Simulation summary

Q: What does r2SCAN on HSE06 geometries give for aluminum-site palladium in alpha-Al$_2$O$_3$ (space group #167) (charge -2, spin 1/2, about C1 symmetry, nucleus: O with 3 Al at 1.77 to 1.88 Å and 1 Pd at 2.43 Å, 2.43 Å from the atom with the most spin) (remark: in a test radical the isotropic part was over 25% off the all-electron value)?
A: The ¹⁷O A$_{iso}$ is -3.38 MHz and the ¹⁷O dipolar hyperfine coupling T (A∥ = a$_{iso}$ + 2T) is -2.18 MHz.

Q: What does DD-PBE0 on HSE06 geometries give for yttrium-site silicon in cubic Y$_2$O$_3$ (charge +2, spin 1/2, on the Y site with 6 O at a mean 2.28 Å, about C1 symmetry, nucleus: O with 1 Si at 1.68 Å and 3 Y at 2.53 to 2.79 Å, 2.92 Å from the atom with the most spin)?
A: The ¹⁷O A$_{iso}$ is -2.79 MHz, the ¹⁷O dipolar hyperfine coupling T (A∥ = a$_{iso}$ + 2T) is -4.84 MHz, the nuclear quadrupole coupling constant of ¹⁷O is -4.05 MHz and the spin density integrated over the atom's Voronoi cell is 0.025 electrons.

Q: What does DD-PBE0 on HSE06 geometries give for hafnium-site titanium next to hafnium-site aluminum in HfO$_2$ (space group #29) (charge 0, spin 1/2, about C1 symmetry, nucleus: O with 1 Al at 2.01 Å, 2 Hf at 2.05 to 2.17 Å and 1 O at 2.26 Å, 2.26 Å from the atom with the most spin) (remark: a lower, rearranged state exists; the electron may be partly the host's own)?
A: The ¹⁷O A$_{iso}$ is -55.1 MHz, the ¹⁷O dipolar hyperfine coupling T (A∥ = a$_{iso}$ + 2T) is -39.3 MHz, the nuclear quadrupole coupling constant of ¹⁷O is -2.77 MHz and the spin density integrated over the atom's Voronoi cell is 0.236 electrons.

Q: What does HSE06 hybrid DFT give for gallium-site lithium next to oxygen-site fluorine in beta-Ga$_2$O$_3$ (space group #12) (charge 0, spin 1/2, on the Ga site with 4 O at a mean 1.84 Å and the O site with 3 Ga at a mean 1.91 Å, about C1 symmetry, nucleus: O with 3 Ga at 1.85 to 1.99 Å, 2.54 Å from the atom with the most spin)?
A: The ¹⁷O A$_{iso}$ is -28.9 MHz, the ¹⁷O dipolar hyperfine coupling T (A∥ = a$_{iso}$ + 2T) is -20.6 MHz, the nuclear quadrupole coupling constant of ¹⁷O is 3.68 MHz, the quadrupole asymmetry parameter is 0.09, the spin density integrated over the atom's Voronoi cell is 0.116 electrons and the atomic s spin population ρ$_s$ (PAW sphere) is 0.004 electrons.

Task: estimate the DD-PBE0 on HSE06 geometries result for Fe on Hf's site in HfSiO4 (space group I41/amd) (charge 0, spin 3, about C1 symmetry, nucleus: O with 1 Si at 1.67 Å and 1 Hf at 2.14 Å, 2.8 Å from the atom with the most spin) (remark: the ground state is unsure).
Answer: ¹⁷O A$_{iso}$ -8.53 MHz, ¹⁷O dipolar hyperfine coupling T (A∥ = a$_{iso}$ + 2T) -19.4 MHz, nuclear quadrupole coupling constant of ¹⁷O -12.5 MHz and spin density integrated over the atom's Voronoi cell 0.733 electrons

Task: estimate the PBEsol on HSE06 geometries result for hafnium-site silicon next to oxygen-site nitrogen in HfZrO$_4$ (space group #7) (polar orthorhombic phase, Hf and Zr in alternate (001) planes, charge 0, spin 1/2, on the O site with 2 Hf and 1 Zr at a mean 2.11 Å, about C1 symmetry, nucleus: O with 1 Si at 1.72 Å, 1 Hf at 2.18 Å and 1 Zr at 2.52 Å, 2.4 Å from the atom with the most spin) (remark: this charge is never the stable one).
Answer: ¹⁷O A$_{iso}$ -27.7 MHz, ¹⁷O dipolar hyperfine coupling T (A∥ = a$_{iso}$ + 2T) -16.9 MHz, nuclear quadrupole coupling constant of ¹⁷O -3.35 MHz and spin density integrated over the atom's Voronoi cell 0.103 electrons

Task: estimate the PBEsol on HSE06 geometries result for zirconium-site niobium next to oxygen-site nitrogen in monoclinic ZrO$_2$ (charge -1, spin 1/2, on the O site with 4 Zr at a mean 2.21 Å, about C1 symmetry, nucleus: O with 3 Zr at 2.16 to 2.26 Å and 1 Nb at 2.20 Å, 2.2 Å from the atom with the most spin).
Answer: ¹⁷O A$_{iso}$ 1.53 MHz, ¹⁷O dipolar hyperfine coupling T (A∥ = a$_{iso}$ + 2T) -3.67 MHz, nuclear quadrupole coupling constant of ¹⁷O -1.05 MHz and spin density integrated over the atom's Voronoi cell 0.039 electrons

Q: What does DD-PBE0 on HSE06 geometries give for zirconium-site lanthanum next to oxygen-site fluorine in zircon-type ZrSiO$_4$ (charge -1, spin 1/2, about Cs symmetry, nucleus: O with 1 Si at 1.62 Å and 2 Zr at 2.06 to 2.35 Å, 2.35 Å from the atom with the most spin) (remark: this charge is never the stable one)?
A: The ¹⁷O A$_{iso}$ is 1.10 MHz, the ¹⁷O dipolar hyperfine coupling T (A∥ = a$_{iso}$ + 2T) is -1.03 MHz, the nuclear quadrupole coupling constant of ¹⁷O is -3.03 MHz and the spin density integrated over the atom's Voronoi cell is 0.013 electrons.

Task: estimate the DD-PBE0 on HSE06 geometries result for titanium-site magnesium next to oxygen-site fluorine in rutile TiO$_2$ (charge 0, spin 1/2, about C1 symmetry, nucleus: O with 1 Mg at 2.06 Å and 2 Ti at 2.06 to 2.11 Å, with the most spin) (remark: this charge is never the stable one).
Answer: ¹⁷O A$_{iso}$ -39.0 MHz, ¹⁷O dipolar hyperfine coupling T (A∥ = a$_{iso}$ + 2T) -122 MHz, nuclear quadrupole coupling constant of ¹⁷O -13.5 MHz and spin density integrated over the atom's Voronoi cell 0.821 electrons

Q: What does HSE06 hybrid DFT give for an indium vacancy defect next to indium-site tungsten in InGaZnO$_4$ (space group #10) (Ga and Zn ordered in rows, charge -1, spin 1/2, on the In site with 6 O at a mean 2.19 Å and the In site with 6 O at a mean 2.19 Å, about C1 symmetry, nucleus: O with 1 W at 2.03 Å, 1 Zn at 2.03 Å and 2 In at 2.21 to 2.27 Å, 2.03 Å from the atom with the most spin) (remark: sensitive to the k-mesh)?
A: The ¹⁷O A$_{iso}$ is -1.24 MHz, the ¹⁷O dipolar hyperfine coupling T (A∥ = a$_{iso}$ + 2T) is -5.97 MHz, the nuclear quadrupole coupling constant of ¹⁷O is -1.05 MHz, the quadrupole asymmetry parameter is 0.28, the spin density integrated over the atom's Voronoi cell is 0.049 electrons and the p-projected spin magnetization within the atom's PAW sphere is 0.015 electrons.

Task: estimate the PBEsol on HSE06 geometries result for Tc on Mg's site in MgO (space group Fm-3m) (charge +3, spin 1, about D4h symmetry, nucleus: O with 6 Mg at 2.04 to 2.14 Å, 4.67 Å from the atom with the most spin, mean of 8 alike).
Answer: ¹⁷O A$_{iso}$ -0.22 MHz, ¹⁷O dipolar hyperfine coupling T (A∥ = a$_{iso}$ + 2T) -0.23 MHz, nuclear quadrupole coupling constant of ¹⁷O -0.29 MHz and spin density integrated over the atom's Voronoi cell 0.002 electrons

Task: estimate the r2SCAN on HSE06 geometries result for the sodium interstitial next to silicon-site boron in alpha-quartz SiO$_2$ (charge -1, spin 1/2, about C1 symmetry, nucleus: O with 2 Si at 1.60 to 1.72 Å and 1 Na at 2.16 Å, 1.72 Å from the atom with the most spin) (remark: this charge is never the stable one; in a test radical the isotropic part was over 25% off the all-electron value).
Answer: ¹⁷O A$_{iso}$ -18.6 MHz and ¹⁷O dipolar hyperfine coupling T (A∥ = a$_{iso}$ + 2T) -1.20 MHz

Task: estimate the r2SCAN on HSE06 geometries result for titanium-site cadmium in tetragonal SrTiO$_3$ (space group #140) (charge -1, spin 1/2, about C1 symmetry, nucleus: O with 1 Ti at 1.91 Å, 1 Cd at 2.22 Å and 2 Sr at 2.45 to 2.51 Å, 2.24 Å from the atom with the most spin) (remark: this charge is never the stable one; some of the distortion may be the host's own; in a test radical the isotropic part was over 25% off the all-electron value).
Answer: ¹⁷O A$_{iso}$ -61.1 MHz and ¹⁷O dipolar hyperfine coupling T (A∥ = a$_{iso}$ + 2T) -63.7 MHz

Q: What does r2SCAN on HSE06 geometries give for zinc-site osmium in ZnO (charge +3, spin 1/2, about Cs symmetry, nucleus: O with 3 Zn at 1.97 to 2.00 Å and 1 Os at 2.07 Å, 2.07 Å from the atom with the most spin) (remark: in a test radical the isotropic part was over 25% off the all-electron value)?
A: The ¹⁷O A$_{iso}$ is -0.33 MHz and the ¹⁷O dipolar hyperfine coupling T (A∥ = a$_{iso}$ + 2T) is -2.37 MHz.

Q: What does HSE06 hybrid DFT give for germanium-site phosphorus next to germanium-site hafnium in α-quartz GeO$_2$ (charge 0, spin 1/2, about C1 symmetry, nucleus: O with 2 Ge at 1.73 to 1.79 Å, 1.79 Å from the atom with the most spin, the lower in isotropic coupling's size of 2 such) (remark: this charge is never the stable one)?
A: The ¹⁷O A$_{iso}$ is -48.0 MHz, the ¹⁷O dipolar hyperfine coupling T (A∥ = a$_{iso}$ + 2T) is -20.2 MHz, the nuclear quadrupole coupling constant of ¹⁷O is -6.66 MHz, the quadrupole asymmetry parameter is 0.86, the spin density integrated over the atom's Voronoi cell is 0.115 electrons and the atomic s spin population ρ$_s$ (PAW sphere) is 0.006 electrons.